Calculated properties

MoO6Ra2Y in #225 was studied in PET-MAD-S 1.6 (machine-learned potential), where its bulk modulus equals 119 GPa.
Within DFT-HSE06, In-site Pb (Pb_In) (site 7 of 7) in AsIn7Sb6 in #8 (site fraction 1/21) is found to have a density of states within about 0.4 eV of the Fermi level of 0.080 states/eV per atom.
Within MACE-MPA-0 (machine-learned potential), CoPd3 in #139 is found to have a volume of 14.5 Å³ per atom.
Hf6MnPd4Ti in #107 was studied in DFT-r2SCAN (remark: not the ground state; doubtful), where its net moment equals 0.18 μB per atom.
A neutral O monovacancy (V_O) (site 2 of 5) in CrMgO4 in #12 (24 atoms per supercell) was studied in DFT-PBEsol, where its net spin moment of the cell equals 2 μB and its largest spin moment on one atom equals 1.369 μB.
Mo-site Ta (Ta_Mo) in tetragonal MoO4Sr (site fraction 1/4) was studied in r²SCAN+D3(BJ)-ATM (remark: doubtful: the cell may not be fully relaxed), where its largest spin moment on one atom equals 0.236 μB.
Within DFT-r2SCAN, a (010)-oriented C4CrHf2Ti surface in #12 (4.7 Å thick) is found to have a density of states within about 0.2 eV of the Fermi level of 0.343 states/eV per atom, a spin polarisation near the Fermi level of 26.86 % and a largest spin moment on one atom of 1.825 μB.
A (100) film of CaScTaIr2 (about 9 Å thick, with Rh for the outermost Ir) was studied in DFT-PBEsol, where its mean distance to the nearest neighbour equals 2.607 Å, its height between the outermost atoms equals 6.820 Å and its distance from a replaced site to the nearest atom of the rest of the film equals 2.404 Å.
Within DFT-r2SCAN, Al substituting for Si (site 2 of 2) in LaThPt4Si4 in C2/m (1 in 12) is found to have a lattice constant a of 5.982 Å, a lattice constant b of 9.819 Å, a lattice constant c of 6.259 Å, a mean distance from the doped site to its 5 nearest neighbours of 2.561 Å and a change in volume per atom of 1.353 %.
Within DFT-HSE06, a neutral Ge monovacancy (V_Ge) (site 2 of 2) in Ge2KRb3Zn2 in #6 (32 atoms per supercell) is found to have a computed widest gap near the Fermi level of 0.394 eV, a computed gap between filled and empty levels of 0.259 eV, a net spin moment of the cell of 0.000 μB and a largest spin moment on one atom of 0.041 μB.
Within DFT-r2SCAN, a (010)-oriented AlCl5Y4 surface in #12 (5.6 Å thick) is found to have a density of states within about 0.2 eV of the Fermi level of 0.713 states/eV per atom.
Within MEAM (force field), a (11-20)-oriented CoPt surface in #160 (5.3 Å thick) is found to have a surface energy of 2.16 J/m².
a (010)-oriented S6Y5 surface in #12 (11.5 Å thick) was studied in r²SCAN+SOC (remark: doubtful: it includes the strain energy of another functional's geometry), where its surface energy equals 1.50 J/m².
Hf-site In (In_Hf) (8-fold site) in Ge3Hf5 in #193 (site fraction 1/20) was studied in optPBE-vdW, where its density of states within about 0.4 eV of the Fermi level equals 0.575 states/eV per atom.
Ge3Sn in #148 was studied in DFT-r2SCAN, where its density of states within about 0.2 eV of the Fermi level equals 0.197 states/eV per atom.
Within r²SCAN+SOC, a (100)-oriented PtRuScSn surface in #119 (8.6 Å thick) is found to have a work function of 3.98 eV.
Ge-site Si (Si_Ge) (site 3 of 5) in Ge11Sn in #157 (site fraction 1/66) was studied in DFT-r2SCAN, where its substitution energy equals 0.11 eV.
PbTa7W8 in #38 (intermediate defect pair) was studied in HSE03, where its density of states within about 0.4 eV of the Fermi level equals 0.603 states/eV per atom.
Al-site Zn (Zn_Al) (3-fold site) in AlAsGa2N2 in #156 (site fraction 1/6) was studied in DFT-HSE06, where its substitution energy equals 0.45 eV.
Within DFT-PBEsol, a (001)-oriented film of CY2 (thickness of about 8 Å, with substitution of the outermost Y by Lu) is found to have a mean distance to the nearest neighbour of 2.357 Å, a height between the outermost atoms of 5.025 Å and a distance from a replaced site to the nearest atom of the rest of the film of 2.325 Å.
Within SCAN+rVV10, a neutral Sr vacancy in SrPt3P in C2/m (30-atom cell, from the pure elements) (remark: doubtful: it includes the strain energy of another functional's geometry) is found to have a defect formation energy of 4.31 eV.
The (010) surface of orthorhombic Cu2GeSe3 in Imm2 (5.8 Å film) was studied in DFT-PBEsol, where its work function equals 4.89 eV.
Within DFT-r2SCAN, neutral Ga on the Ca site (Ga_Ca) in Ca2Ga7Zn in #115 (30 atoms per supercell) is found to have a density of states within about 0.4 eV of the Fermi level of 0.244 states/eV per atom.
Within DFT-HSE06, a (010)-oriented film of Mo3Ti (roughly 9 Å in thickness, a {110} face of the cubic parent, outermost titanium substituted with niobium) is found to have a density of states within about 0.2 eV of the Fermi level of 0.600 states/eV per atom.
a (311)-oriented Pd2Si surface in #225 (11.9 Å thick) was studied in HISS, where its computed band gap equals 0.00 eV. Experiment gives bulk Pd2Si (P-62m) a band gap of 0 eV (a metal, no gap).
CaIr4Si4Zr in #123 was studied in rev-vdW-DF2, where its density of states within about 0.4 eV of the Fermi level equals 0.307 states/eV per atom.
Within DFT-PBEsol, a neutral Cu vacancy (site 1 of 4) in Cu6InSi in Pmm2 (32-atom cell, from the pure elements) is found to have a defect formation energy of 0.82 eV.
The neutral Zn self-interstitial (Zn_i) in Ba3Mg2Zn in #123 (24 atoms per supercell) was studied in r²SCAN+SOC, where its density of states within about 0.4 eV of the Fermi level equals 0.843 states/eV per atom.
a (101)-oriented CaCo4Ge4La surface in #123 (14.8 Å thick) was studied in r²SCAN+rVV10, where its density of states within about 0.2 eV of the Fermi level equals 0.536 states/eV per atom.
a (010)-oriented Cd3MgS2Te2 surface in #8 (4.3 Å thick) was studied in PET-MAD-S 1.6+D3(BJ) (machine-learned potential), where its surface energy equals 0.41 J/m².
Within DFT-HSE06, Se-site I (I_Se) (site 3 of 4) in Pb2Se3Sn in #10 (site fraction 1/12) (remark: doubtful) is found to have a substitution energy of 0.83 eV.
Within r²SCAN+D4, a (100)-oriented As2Ga5P3 surface in #44 (7.8 Å thick) is found to have an electron affinity of 3.99 eV.